Computed values

| crystal | space group | case | method | remark | result |
|---|---|---|---|---|---|
| monoclinic HfO2 | P21/c | Ta on Hf's site next to Y on Hf's site, charge -1, spin 1/2, about C1 symmetry, nucleus: Hf with 7 O at 2.04 to 2.24 Å, 3.41 Å from the atom with the most spin | HSE06 | - | N↑ − N↓ in the atom's Voronoi cell 0.008 electrons; atomic s spin population ρ_s (PAW sphere) 0.001 electrons; atomic d spin population ρ_d (PAW sphere) 0.007 electrons |
| CH₃* dissociation to CH₂* + H* at the (100) surface of iridium | - | - | rev-vdW-DF2 | - | TS C···H distance (bond cleavage) 1.55 Å; imaginary frequency of the transition state (magnitude, rigid slab) 743 cm^-1; net Bader charge of the adsorbate at the transition state -0.13 e; ZPE correction to E_a,fwd -0.07 eV |
| W(110), with half a layer of O in threefold hollows (2×1) | - | band of the Hf-Cl stretch of Cl bonded to Hf and W (mixed with the W-O stretch of O bonded to Hf and two W; one mode per cell) at the reacting site after the step HfCl4 → HfCl3* + Cl*, 1.1 nm² cell | rev-vdW-DF2 | such values missed their lab check in r2SCAN+rVV10; the product may have lower forms | harmonic frequency 300 cm^-1 |
| Pt(111) (clean surface) | - | surface Pt atom (bonded to H and 9 Pt, and to Si of the adsorbate; 0.2 Å above the adsorbate-free surface's top heavy atom; one of 6 alike) beside reacted trisilylamine (split into H3NSi3 (on Pt) and 6 × H (on Pt)), surface concentration Γ = 0.94 nm⁻² | r2SCAN on r2SCAN+rVV10 geometries | other products may be lower | ground-state Bader charge of Pt -0.47 e; q_Bader(Pt) with the core hole (hole charge included) -0.34 e |
| Ti(CH₃CH(CH₃)O)3(a) → Ti(CH₃CH(CH₃)O)2(a) + CH₃CH(CH₃)O(a) on Ti₅Si₃(0001), Si/Ti-terminated | - | - | r2SCAN+rVV10//rev-vdW-DF2 | the same calculation in rev-vdW-DF2 missed its lab check; run without spin, with rev-vdW-DF2's change with spin added; the program warned about an electronic state | intrinsic activation energy of the surface step, from the adsorbed reactant 0.66 eV |
| TiAlN₂ | I4₁/amd | Cl interstitial defect, secondary low-energy Cl kick-out site at N, 3 Al, 3 Ti and 5 N nearest neighbours, off-site N relaxation, 0.10 Å from the nearest ideal N site | PBEsol on rescaled r2SCAN geometries | not checked against measurements; the small cell strains the interstitial, raising its energy | energy relative to r2SCAN's most stable site (Cl next to 3 Al, 3 Ti and 5 N, host N displaced off the lattice sites), without zero-point energy 0.01 eV |
| ZrC (zirconium carbide) | Fm3̄m | Sc solute, chemical-potential range limited by precipitation of the pure elements or by vacancies forming spontaneously, without other compounds as competing phases | r2SCAN | this method missed its lab check; this route is in doubt | Q (V_Zr mechanism, equilibrium, Zr-rich, from the most stable site) 11.96 eV; equilibrium activation energy for diffusion by the Zr vacancy mechanism, relative to its most stable site (C-rich limit) 10.81 eV |
| NH2 adsorbed on β-Si3N4(0001) with 6.0 Cl and 6.0 NH per nm² | - | coverage 0.67 per nm², intact | r2SCAN+rVV10 | at best metastable, as a reacted form is lower in r2SCAN+rVV10 | Bader net charge on the adsorbed molecule or its fragments -0.03 e; vacuum level shift upon adsorption -0.25 eV; absolute net spin population of the adsorbate from Hirshfeld analysis 0.91 μ_B |
| interstitial O near the interface of amorphous SiO2 on amorphous InGaZnO4 (model 2) | - | 5.2 Å into the amorphous InGaZnO4 from interface 2, bonded to 1 O at charge +2, bonded to 1 Si + 2 Zn at charge -2 | HSE06 | one site in one model; the glass itself may hold the carrier; its depth differs with its charge; this method missed its lab check | thermodynamic transition level ε(+2/+1) relative to the valence band maximum of amorphous InGaZnO₄ 0.65 eV; E_CBM(a-InGaZnO₄) − ε(+2/+1) 1.98 eV; thermodynamic transition level ε(+2/+1) relative to the valence band maximum of amorphous SiO₂ 1.39 eV; E_CBM(a-SiO₂) − ε(+2/+1) 6.08 eV |
| amorphous In-Ga-Zn oxide (In:Ga:Zn = 1:4:1) | - | O atom (bonded to 2 Ga and 1 Zn at 1.86 to 1.92 Å), defect-free, quenched sample 6 | r2SCAN | such values missed their lab check; a learned potential made the glass | ¹⁷O quadrupolar coupling constant C_Q 4.44 MHz; quadrupolar asymmetry 0.21 |
| the gas-phase protolysis RhH(CO)4 + HBr → RhBr(CO)4 + H2 | - | - | PW6B95-D3(BJ)//ωB97X-D3(BJ) | the same calculation in ωB97M-V missed its lab check on transition metals' reaction enthalpies | enthalpy of reaction at 298 K -23.4 kJ mol⁻¹ |
| GaN (gallium nitride) | P6₃mc | Cd substituting for Ga at an a-type threading edge dislocation (TED), Burgers vector 1/3⟨11-20⟩, line along [0001], glide plane (1-100), core structure: 8 ring, one defect per 10.4 Å of line | r2SCAN | this method missed its lab check in Si; the clean core has a lower form, which was corrected for | segregation energy to the dislocation with E_F at VBM + 0.5 eV, sign chosen so that positive means attraction 2.22 eV; segregation energy to the dislocation with E_F at VBM + 2.03 eV, sign chosen so that positive means attraction 2.00 eV |